First-principles data

## Al3B5N8 (Pmm2), at 6 GPa
rev-vdW-DF2 results
largest B–ligand distance in the first coordination shell: 1.592 Å
volumetric strain: -10.66 %

## AlB5P6 (Amm2), at 2 GPa
PBE+D3(BJ) results
largest B–ligand distance in the first coordination shell: 1.934 Å
volumetric strain: -5.711 %

## CoNi2B3 (No. 12), at 1.5 GPa
r2SCAN results
largest B–ligand distance in the first coordination shell: 1.809 Å
volumetric strain: -0.514 %

## Co4B3 (No. 15), [010] axis strained uniaxially by -1.5%
PBEsol results
largest B–ligand distance in the first coordination shell: 2.325 Å
average Poisson strain: 0.494 %

## B3Sb2As (No. 44), biaxial ε_∥ = +1.5%, (001) plane
PBEsol results
largest B–ligand distance in the first coordination shell: 2.284 Å
lattice strain perpendicular to the (001) planes: -0.923 %

## CoFeB (No. 46), biaxial ε_∥ = -0.8%, (001) plane
PBEsol results
largest B–ligand distance in the first coordination shell: 2.130 Å
lattice strain perpendicular to the (001) planes: 0.689 %

## B27-titanium monoboride, biaxial ε_∥ = -0.5%, (001) plane
LDA results
largest B–ligand distance in the first coordination shell: 1.779 Å
lattice strain perpendicular to the (001) planes: 0.214 %

## orthorhombic OsB2 (Pmmn), at 12 GPa
r2SCAN results
largest B–ligand distance in the first coordination shell: 1.880 Å
volumetric strain: -3.387 %

## HfTiB2 (Pmc21), -1% uniaxial strain along [100]
PBEsol results
largest B–ligand distance in the first coordination shell: 1.820 Å
average Poisson strain: 0.162 %

## AlB3N4 (No. 44), at 1 GPa
PBE+D3(BJ) results
largest B–ligand distance in the first coordination shell: 1.567 Å
volumetric strain: -3.131 %

## AlB7P8 (No. 25)
r2SCAN+D3(BJ) results
largest B–ligand distance in the first coordination shell: 1.916 Å

## AlB7N8 (No. 8), at 2 GPa
r2SCAN+D3(BJ) results
largest B–ligand distance in the first coordination shell: 1.518 Å
volumetric strain: -5.952 %